DFT results

| crystal | symmetry | system | functional | remark | result |
|---|---|---|---|---|---|
| m-HfO2 | - | Vac_{O}-W_{Hf} complex, charge 0, spin 1, on the O site with 4 Hf at a mean 2.20 Å, about C1 symmetry, nucleus: O with 1 W at 2.16 Å and 3 Hf at 2.17 to 2.20 Å, 2.16 Å from the atom with the most spin | r2SCAN on HSE06 geometries | in a test radical the isotropic part was over 25% off the all-electron value | ¹⁷O isotropic hyperfine coupling constant -1.74 MHz; uniaxial hyperfine constant b of the oxygen-17 nucleus (A∥ = a + 2b) 2.16 MHz |
| β-Si3N4(0001) with mixed NH2 (6.0 per nm²) and NH (6.0 per nm²) termination | - | reaction Cr(CO)6 → Cr(CO)5* + CO (neutral ligand's displacement), slab model with a 1.50 nm² lateral cell | ωB97M-V//r2SCAN+rVV10 | not checked against measurements | barrier height referenced to the adsorbed state 1.51 eV; E_TS − E(separated reactants) 1.05 eV; ΔE‡_rev (adsorbed products) 0.92 eV; overall energy barrier including desorption (largest rise from any state to a later one) 1.51 eV |
| gas-phase dissociative electron attachment e⁻ + Co(MeCp)(chd) → Co(chd) + MeCp⁻ | - | chd: 1,3-cyclohexadiene | PBE0-D3(BJ)//ωB97X-D3(BJ) | not checked against measurements; the double hybrid and the other functionals disagree; a ground state's spin is unsure | E_th (thermochemical, 0 K) 2.42 eV |
| bare (100) face of MgO | - | F atom (in C4F5; bonded to C, and to Mg of the surface; one of 2 alike) of reacted hexafluorobutadiene (split into C4F5 (on Mg and O) and F (on Mg)), surface concentration Γ = 0.71 nm⁻² | r2SCAN ΔSCF on r2SCAN+rVV10 geometries | not checked against measurements; other products may be lower | F 1s chemical shift referenced to F bonded to C in gas-phase C4F6 (F–C 1.35 Å) -2.28 eV; initial-state part of the F 1s shift (relative to F bonded to C in gaseous C4F6, F-C 1.35 Å) -0.99 eV; final-state (screening) part of the F 1s shift (relative to F bonded to C in gaseous C4F6, F-C 1.35 Å) -1.29 eV |
| α-cristobalite SiO2(101) with 4.9 single silanols per nm² | - | band of the O-H stretch of weakly hydrogen-bonded OH bonded to Si (the lower in wavenumber of 2 such; one mode per cell) at the reacting site after the step O-H* + MoCl5 → O-MoCl4* + HCl, 1.6 nm² cell | rev-vdW-DF2 | such values missed their lab check in r2SCAN+rVV10; the product may have lower forms | harmonic vibrational frequency 3525 cm^-1 |
| MgZnO2 (Pmc21) with Ce on 6.25% of the Zn sites (1.3×10²¹ cm⁻³) | - | ordered alloy, periodic array of neutral dopants, at the undoped r2SCAN lattice, no spin-orbit coupling | HSE06 on r2SCAN geometries | not checked against measurements | M_rms·V_cell for dopant scattering of electrons (q = 0.74 Å⁻¹, states 1.26 eV from E_c) 24 eV Å³ |
| wurtzite GaN | P63mc | Sb on Ga's site, charge +2 | r2SCAN + T-matrix | not checked against measurements; the defect's scattering is probably a little low; a charged defect's resonance can depend on the cell's size | frequency of the lowest phonon-scattering resonance, sharp or broad, determined from scattering phase shifts 4.2 THz |
| bare W(110) surface | - | Cl atom (bonded to Ta) of intact adsorbed TaCl5, surface concentration Γ = 0.88 nm⁻² | r2SCAN ΔSCF on r2SCAN+rVV10 geometries | not checked against measurements; partly dissociated, with a bond stretched by over 18%; at best metastable, as a reacted form is lower | initial-state part of the Cl 2p3/2 shift (relative to Cl bonded to Ta in gaseous TaCl5, a mean over 5 such atoms, after adding the adsorbate-free surface's work function) -0.83 eV |
| reaction NiCp(NO)* → Ni(cyclo[CCHCHCHCH])(NO)* + H* on Ni-terminated δ-Ni2Si(100) (axes b < a < c) precovered with 15.3 Si per nm² | - | slab area 1.05 × 10⁻¹⁴ cm² per cell | optB88-vdW//rev-vdW-DF2 | the same calculation in rev-vdW-DF2 missed its lab check on clean surfaces' barriers; a lower path, on which other bonds change too, may exist | E_TS − E_IS, with the adsorbed reactant as initial state 2.41 eV; transition-state energy relative to the gas-phase reactant -0.33 eV |
| C-type Y2O3 | - | Vac_{Y}-Vac_{O} complex, defect charge 0, S = 1/2, Y position (6 × O, d_avg = 2.28 Å), ~C1 point symmetry | DD-PBE0 on HSE06 geometries | this charge is never the stable one | total net spin on oxygen atoms 1.02 electrons; total net spin on yttrium atoms -0.02 electrons |
| wurtzite AlN | P63mc | N_{i}-B_{Al} complex, Cs-symmetric defect, net charge -1 | PBEsol at r2SCAN's lattice | - | d_min(N–B) at the defect 1.476 Å |
| Ge4SeS3 | P-1 | W_{Ge}, atomically ordered alloy, substitution at the 2i Wyckoff site, 3 neighbouring S atoms, average site–S distance 2.44 Å | r2SCAN+rVV10 | - | shortest W–S separation, defect charge +1 2.42 Å; magnitude of the W displacement from its lattice site for defect charge +1 0.81 Å; shortest W–S separation, defect charge 0 2.43 Å; magnitude of the W displacement from its lattice site for defect charge 0 0.85 Å; shortest W–S separation, defect charge -1 2.42 Å; magnitude of the W displacement from its lattice site for defect charge -1 0.89 Å |
| CH2CH2OH adsorbed on (111)-oriented iridium after prior adsorption of 1.9 C₅H₅ groups per nm² | - | slab area 1.61 × 10⁻¹⁴ cm² per cell | rev-vdW-DF2 | this method missed its lab check on clean surfaces; the layer has a lower arrangement that the search missed; the clean surface's cell may differ in width | coverage-induced change in adsorption energy from the clean surface (positive if weaker) 0.21 eV |
| near-interface In vacancy at HfO2 on In-terminated InAs(001) | - | 3.5 Å into the InAs from interface 2, the lower cation-terminated (001) face of InAs against HfO2, at a site bonded to 4 As | HSE06 | one site in one model | spin-only total magnetic moment of the supercell, charge state -1 0.00 μ_B; minimum arsenic–arsenic separation across the vacancy in the -1 charge state 3.63 Å |
| Ga-Zn-O in the amorphous phase (Ga:Zn at. ratio 2:1) | - | O atom (neighbours Ga at 1.81 Å (which has 4 O), Zn at 1.88 Å (4 O), Ga at 1.88 Å (3 O); 2.51 Å from the defect) at an O vacancy with one H 3.0 Å away (charge 0; as H on metal; the missing O was bonded to 2 Ga and 2 Zn; the metals nearest to the vacant site are Ga at 1.9 Å, Zn at 2.1 Å, Ga at 2.1 Å, Zn at 3.2 Å and Ga at 3.2 Å) | HSE06 on r2SCAN geometries | not checked against measurements; a learned potential made the glass; this form is never the stable one in HSE06 | isotropic hyperfine interaction constant of the ¹⁷O nucleus -21.4 MHz; smallest-magnitude principal value of the ¹⁷O hyperfine tensor -14.2 MHz; intermediate-magnitude principal component of the oxygen-17 hyperfine interaction -14.6 MHz; ¹⁷O hyperfine principal value (largest in magnitude) -35.4 MHz |
| hydroxylated α-Al2O3(0001), with 15.3 bridging OH per nm² | - | ordered monolayer of the aminosilane C10H12F5NSi (O-H* + R-SiMe2(NMe2) → O-SiMe2R* + HNMe2, R = pentafluorophenyl), 2.04 molecules per nm², 2 per cell | rev-vdW-DF2 | not checked against measurements | energy change per molecule on reaction of the gas with the uncoated surface (negative if energy is released) -0.50 eV; monolayer formation energy per unit area from the uncoated surface and the gas (negative if favourable) -1.0 eV/nm² |
| amorphous Ga-Zn oxide (Ga:Zn = 1:1) | - | O atom (bonded to 3 Ga and 1 Zn; to 2 Ga and 1 Zn without the defect; 2.44 Å from the defect) at an O vacancy holding two H (charge 0; as two H on metals; the missing O was bonded to 2 Ga and 1 Zn; nearest metals Ga at 1.8 Å, Ga at 1.9 Å, Zn at 2.4 Å, Zn at 2.6 Å and Ga at 3.4 Å) | LAK on r2SCAN geometries | such values missed their lab check; a learned potential made the glass; includes a lasting rearrangement of the glass | ¹⁷O NMR quadrupolar coupling parameter C_Q 2.56 MHz |
| SrF2(111) | - | reaction Sr* + 2 F* + 2 NH3(g) → Sr vacancy + SrF2(NH3)2(g) at a top Sr atom (originally bonded to 7 F), 1.29 nm² cell | HSE06-D3(BJ)//r2SCAN+rVV10 | not checked against measurements | overall reaction energy per removed atom 5.01 eV |
| amorphous In-Zn oxide (In:Zn = 5:1) | - | In atom (bonded to 5 O; to 6 O without the defect; 2.41 Å from the defect) at an O vacancy (charge +2; the missing O was bonded to 4 In; nearest metals In at 2.2 Å, In at 2.2 Å, In at 2.4 Å, In at 2.4 Å and In at 3.0 Å) | HSE06 on r2SCAN geometries | such values missed their lab check, which had only other elements; a learned potential made the glass | C_Q(¹¹⁵In) 226 MHz |
| Ru(0001), with a quarter layer of O in hcp hollows (2×2) | - | gain peak (mostly the umbrella of CH3 bonded to C) in the infrared difference spectrum (after less before, reacting groups only, field normal to the surface, 20 cm-1 line width) of the step ZnEt2 → ZnEt* + Et*, computational cell 1.0 nm² in area | r2SCAN+rVV10 | such values missed their lab check in r2SCAN+rVV10; the product may have lower forms | harmonic vibrational frequency 1398 cm^-1 |
| Sb on Se's site in free-standing monolayer 1T-ZrSe2 | - | - | r2SCAN+rVV10+SOC | such values missed their lab check | (2+/1+) charge transition level above the VBM -0.07 eV; (2+/1+) charge transition level below the CBM 0.76 eV; vacuum-aligned ε(+2/+1) -5.91 eV; (1+/0) charge transition level above the VBM 0.15 eV; (1+/0) charge transition level below the CBM 0.54 eV; vacuum-aligned ε(+1/0) -5.69 eV |
| Mo(NH2)(PF3)5_ads → Mo(NH2)(PF3)4_ads + PF3_ads on Mo2N(001) (β phase, Mo/N surface termination) | - | - | harmonic transition-state theory on RPBE//rev-vdW-DF2 | - | 200 °C forward rate constant, log10(k/s⁻¹) 0.0; 300 °C forward rate constant, log10(k/s⁻¹) 2.2; 400 °C forward rate constant, log10(k/s⁻¹) 3.7; 300 °C reverse rate constant per site at unit coverages, log10(k/s⁻¹) -7.0 |
| single W adatom on the Hf(0001) surface | - | - | transition-state theory on r2SCAN+rVV10 with PBEsol's prefactor | this method missed its lab check on barriers; functionals disagree on its spin; the slab's magnetism may be an artefact; only a scale, as the barrier is under 3 kT | hopping rate per path in the easiest direction at 100 °C 1.1e+11 s⁻¹; hopping rate per path in the easiest direction at 250 °C 2.4e+11 s⁻¹; hopping rate per path in the easiest direction at 400 °C 3.8e+11 s⁻¹ |
| amorphous In2O3 (a-In2O3) | - | O atom (bonded to 4 In at 2.12 to 2.36 Å), defect-free quenched configuration #6 | r2SCAN with semicore states | such values missed their lab check; a learned potential made the glass | ¹⁷O NMR quadrupolar coupling parameter C_Q 1.67 MHz |
| AlH3(N(CH3)3) adsorbed on Al/Co-terminated CoAl(110) precovered with 6.6 Cl per nm² | - | slab area 0.91 × 10⁻¹⁴ cm² per cell | RPBE//rev-vdW-DF2 | the same calculation in rev-vdW-DF2 missed its lab check on clean surfaces; the layer rearranges into a higher form than its reference, and a lower one may exist; it may split as it lands | coverage-induced change in adsorption energy from the clean surface (positive if weaker) 0.94 eV |
| 4H-SiC | - | Tc_{Si}, 4H polytype, charge +1, spin 1, on the quasi-cubic site of Si, about C3v symmetry, nucleus: Tc with 4 C at 1.97 to 1.99 Å, part of the defect and with the most spin | DD-PBE0 on HSE06 geometries | transition-metal guests' couplings missed their lab check; the orbital term is left out, and may be large | isotropic hyperfine coupling constant a_iso of ⁹⁹Tc -210 MHz; ⁹⁹Tc dipolar hyperfine constant b (A∥ = a + 2b) 9.29 MHz |
| bare Mo(110) | - | C atom (in C6H6N; bonded to H and 2 C, and to 2 Mo of the surface; one of 2 alike) of the adsorbed product of the step aniline → NHPh* + H* (aniline dissociates at a bond to H), coverage 0.89 per nm² | RPBE ΔSCF on r2SCAN+rVV10 geometries | not checked against measurements; the product may have lower forms | core-level C 1s binding-energy shift (relative to C bonded to H and 2 C in gaseous aniline, C-C 1.39 to 1.40 Å, after adding the adsorbate-free surface's work function) -0.75 eV |
| Nb | Im-3m | dissolved Na | PBEsol on r2SCAN geometries | the same calculation in r2SCAN missed its lab check on differences between solutes | equilibrium activation energy for diffusion by the vacancy mechanism, relative to its most stable site 3.02 eV |
| diamond-cubic Ge | Fd-3m | Pd_{Ge}, μ_tot(q = -1) = 1 μB, μ_tot(q = -2) = 0 μB | DD-r2SCAN | the spin is unsure; the carrier changes its orbital on the way; from an extrapolated curve; such barriers missed their lab check, and real ones can be far lower | ΔE_b for hole capture, q = -2 (classical, from potential energy curves along the configuration coordinate) 0.56 eV |
| hydroxylated wurtzite ZnO(10-10) with 3.0 singly coordinated (terminal) OH, 3.0 bridging OH and 3.0 H2O per nm² | - | reaction O-H* + SiH2Cl2 → O-SiH2Cl* + HCl (first ligand exchange), slab model with a 1.34 nm² lateral cell | transition-state theory on r2SCAN+rVV10 | this method missed its lab check on barriers; a higher saddle may lie on the way | log10 of the rate constant in s⁻¹ from the adsorbed state at 400 °C 6.8 |
| amorphous In-Zn oxide (In:Zn = 1:2) | - | In atom (bonded to 5 O; 3.11 Å from the defect) at interstitial H (charge -1; as a hydroxyl; nearest metals Zn at 2.5 Å, In at 2.8 Å, Zn at 2.9 Å, Zn at 3.1 Å and In at 3.1 Å) | LAK on r2SCAN geometries | such values missed their lab check, which had only other elements; a learned potential made the glass; it may ionize in a larger cell; metals trap two of the electrons, and in HSE06 such forms are almost never as stable as charge +1 | C_Q(¹¹⁵In) 80 MHz |
| Mo_i in amorphous Sc2O3 | - | q = +6, E_F = E_g/2 above the VBM, average of the lowest-energy sites of all cells | HSE06 on r2SCAN geometries | not checked against measurements; a learned potential made the glass | incorporation energy relative to an isolated Mo atom -4.86 eV |